Computed values

Calculations on rhombohedral GeSe2Sn in R3m (temperature: 300, bands: hse06, carriers: holes, doping: 19) with AMSET without the carriers' screening of phonons (r2SCAN's bands fitted to HSE06's, with spin-orbit coupling) yield a share of polar phonons in the pure crystal's scattering of holes at 300 K of 65 %, a rate at which polar phonons scatter holes in the pure crystal at 300 K of 28.9 per ps, a conductivity with 10¹⁹ holes per cm³ at 300 K by AMSET of 228 S/cm and a Seebeck coefficient with 10¹⁹ holes per cm³ at 300 K by AMSET of 298 μV/K.
Calculations on trigonal SSiY in P3m1 with DFT-r2SCAN yield a density of 3.96 g/cm³, an energy above competing phases of 73 meV/atom, a cohesive energy of 5.40 eV/atom and a states at Fermi level of 0.32 per eV per atom.
Calculations on tetragonal NiO3Ra in P4mm with DFT-r2SCAN yield a largest atomic moment of 0.50 μB, a magnetisation of 0.00 T, a size of the spin polarisation at Fermi level of 84 % and a lead of parallel spins over the best other order of 11 meV per magnetic atom.
With DFT-HSE06, we obtain for RuSe2 in Pa-3 a calculated least direct gap of 1.41 eV.
With r2SCAN+rVV10, we obtain for the (103) surface of BeSiS3 in I-42d a surface energy of 0.66 J/m².
With rev-vdW-DF2, we obtain for orthorhombic Ag2Br in Cmcm a formation energy of -0.15 eV per atom.
Calculations on the (021) face of monoclinic Ba4C3Si4 in P21 with DFT-r2SCAN (remark: perhaps lowered by a distortion) yield a surface energy of 0.53 J/m².
Calculations on monoclinic Nb2O14Si4Sr in Pc with at 0 K, r2SCAN yield a largest clamped Pockels coefficient r of 16.91 pm/V, a clamped n³r in the best direction of 96.4 pm/V and a largest clamped n³r over the permittivity along the field of 10.07 pm/V.
With DFT-r2SCAN, we obtain for monoclinic LiNa2Si3 in C2/c a magnetic moment of 0.00 μB per atom.
Calculations on trigonal CrCuTe2 in P-3m1 with DFT-r2SCAN yield a formation energy of -0.22 eV per atom.
With DFT-HSE06, we obtain for hexagonal NaO2Ta in P63/mmc a calculated band gap of 2.26 eV.
Calculations on ScHfCu in I4mm with r2SCAN, from the Fermi surface yield a mean plasma frequency of 3.46 eV.
With DFT-r2SCAN, we obtain for InGa5N6 in Pmc21 a shear modulus of 101 GPa and a Young's modulus of 256 GPa.
With r2SCAN+rVV10, we obtain for WSeS in Cm a lattice thermal conductivity in r2SCAN with dispersion forces at 300 K in the best direction of 81.0 W/(m K).
Calculations on the (110) face of tetragonal AgBa2O4Sc in P4/mmm with DFT-r2SCAN (remark: may be polar) yield a surface energy of 1.76 J/m².
With DFT-r2SCAN, we obtain for CuCo2O4 in I41/amd a density of 6.35 g/cm³, an energy above competing phases of -7 meV/atom and a cohesive energy of 4.72 eV/atom.